Simulation summary

PBEsol ΔSCF on r²SCAN+rVV10 geometries predicts that an N atom (bonded to N and O) of intact adsorbed N2O on amorphous Al₂O₃ surface at a coverage of 7.2 F atoms per nm² (coverage 0.90 per nm²) (remark: its lab check passed, but had no case like this; one small patch, and a learned potential made the glass; the surface is metastable, as it has a lower form; less sure, as electrons probably drifted into a level that the hole pulls down) has a core-level N 1s binding energy (from the vacuum level of the adsorbate-free surface, calibrated to one measured line) of 412.56 eV.